Simulation summary

At the HSE06 level, TiW2Ta3 [No. 156] shows a density of states within about 0.2 eV of the Fermi level of 0.834 states/eV per atom.
At the PET-OMat-S (machine-learned potential) level, Co4Nb3TaLa2 [No. 21] shows a lowest optical phonon at the zone centre (negative if imaginary) of 67.62 cm⁻¹.